- rutile (TiO2), vacancy on the titanium sublattice, charge -3, spin 1/2, about C1 symmetry, nucleus: Ti with 6 O at 1.86 to 2.11 Å, 3.2 Å from the atom with the most spin: r2SCAN on HSE06 geometries (remark: this charge is never the stable one) C_Q(⁴⁷Ti) -14.3 MHz, ∫(ρ↑ − ρ↓) dV over the atom's Voronoi cell -0.002 electrons